Simulation summary

Within r2SCAN+rVV10, a neutral Te atom on Si's site in clean Si(001)-(2×1) capped with a single atomic layer of Sb (A = 2.36 nm² per surface cell) (remark: includes a rearrangement of the surface) is found to have a mean nearest-neighbour Te–host distance in the third atomic layer, below a dimer row of 2.57 angstrom and a mean nearest-neighbour Te–host distance in the fourth atomic layer, between dimer rows of 2.62 angstrom.